Formula & Symmetry & Theory & Remark & Longitudinal acoustic velocity (polycrystalline average) [km/s] & S-wave velocity of the polycrystalline material [km/s] & θD from the mean sound velocity [K] \\
\hline
B₄AsP₃ & P-43m & PET-OMat-S (machine-learned potential) & - & 9.598 & 6.267 & 886.4 \\
MnFe₂In & Fm-3m & LDA & not the ground state; doubtful & 5.871 & 3.075 & 444.6 \\